DFT results

Compound & Symmetry & Case & Method & Result \\
\hline
La2MnO4 & I4/mmm & - & PBEsol+SOC & net magnetic moment μ 0.0 μB per atom \\
ordered Mg₀.₂Cd₀.₈Te & I4̄, No. 82 & - & r2SCAN & bulk modulus 40 GPa \\
K₂AgSbO₄ & I4̄, No. 82 & biaxial ε_∥ = +1%, (001) plane & PBEsol & V/N 18 Å3/atom \\
CaRh₃Ga₂ & P6/mmm, No. 191 & - & HISS+SOC & softest optical mode frequency at q = 0 (negative if unstable) 43.53 cm^-1 \\
ZrCoNiZn & F-43m & +0.5% uniaxial strain along [111] & LDA & V/N 13 Å3/atom \\
MgCdZn3S5 & R3m & +1% uniaxial strain along [1-100] & PBEsol & static dielectric constant ε_0 9 \\
Ni4Sn5Ge3 & P-43m & +0.8% uniaxial strain along [001] & PET-OMat-S (machine-learned potential) & strain energy E_s 0.340 meV per atom; longitudinal stress in uniaxial tension (+) or compression (−) 0.713 GPa \\
Ti₃Mn & Immm, No. 71 & pressurized to 4.5 GPa & r2SCAN & electronic DOS in a window of about ±0.2 eV centered on the Fermi energy 0.720 states/eV per atom; mean carrier speed at the Fermi energy 3.119 10⁵ m/s \\
MgVO3 & Cmcm & -1% uniaxial strain along [001] & PBEsol & highest spin moment of any atom 0.753 μ_B; strain energy E_s 0.836 meV per atom; longitudinal stress in uniaxial tension (+) or compression (−) -1.926 GPa \\
Ir₂InCd & P4/mmm, No. 123 & - & AM05 & electronic DOS in a window of about ±0.2 eV centered on the Fermi energy 0.286 states/eV per atom; mean carrier speed at the Fermi energy 7.997 10⁵ m/s \\
orthorhombic gadolinium scandate & - & -3% [001] uniaxial strain & PBEsol & net magnetic moment μ 1.4 μB per atom \\
Cd₂MgSeTe₂ & Imm2, No. 44 & - & PET-OMAD-S (machine-learned potential) & ΔH_f -0.6 eV atom⁻¹ \\